Computed values

With transition-state theory on optB88-vdW//r2SCAN+rVV10, we obtain for the reaction O-H* + HfCl4 → O-HfCl3* + HCl at a full inhibitor layer of dichlorodimethylsilane (bound by SiMe2Cl2 + H* → SiC2H6Cl* + HCl; 3.3 per nm²) on non-crystalline HfO2 with 6.7 surface OH groups per square nanometer (10 Pa gas pressure, 1.19 nm² cell) (remark: not checked against measurements; one patch of a glass that a learned potential made; with estimated vibrations) a Arrhenius activation energy of the reaction from the adsorbed state (250 °C) of 2.10 eV, a log10 of the rate constant of the reaction from the adsorbed state in s⁻¹ (250 °C) of -7.1, a log10 of the reverse rate constant in s⁻¹ (250 °C) of -1.2, a Arrhenius activation energy of desorption of the gaseous product (250 °C) of 0.22 eV, a log10 of the rate constant of desorption of the gaseous product in s⁻¹ (250 °C) of 12.1 and a log10 of the reaction probability per collision (250 °C) of -17.5.